Calculated properties

Task: estimate the r2SCAN result for LaNiNb2O7Cl (No. 123).
Answer: magnetization M 0.17 μB/atom

Task: estimate the PBEsol result for LaYCN2O2 (No. 156) (remark: doubtful).
Answer: reciprocal of the direction-averaged inverse hole effective mass 1.817 m₀

Task: estimate the PBEsol result for In2CrO6 (I-42m) (on the lattice of In2MoO6).
Answer: isotropic shear modulus μ (Hill approximation) 38.58 GPa, Hill Young's modulus E_H 103.8 GPa, elastic tensor component C11 159.9 GPa, elastic tensor component C12 103.0 GPa and elastic tensor component C13 72.05 GPa

Q: What does r2SCAN give for Ni2ZrTi (C2/m) (at 5 GPa)?
A: The longest Zr–neighbour distance in the first coordination sphere is 2.669 Å and the volume change is -3.047 %.

Task: estimate the M08-SO result for BaSrCa2S8 (P422).
Answer: calculated band gap 4.11 eV

Q: What does r2SCAN give for CsAgSe (Cmcm)?
A: The heat of formation is -0.84 eV atom⁻¹.

Task: estimate the rev-vdW-DF2 result for BeTe (beryllium telluride) (No. 164).
Answer: reciprocal of the direction-averaged inverse hole effective mass 0.357 m₀

Q: What does optB88-vdW give for scheelite SrWO4 (I41/a) (-1.5% uniaxial strain along [110])?
A: The volume per atom is 14.8 Å3/atom.